RPA@r²SCAN predicts that cubic CoSnGe [F4̄3m] has an energy of mixing from CoSn2 and CoGe2 in the Fm-3m structure of 46.31 meV/atom.